## Cu2SSe in P-6m2
MACE-MPA-0 (machine-learned potential) results
remark: without LO-TO splitting
ω_max(Γ): 323 1/cm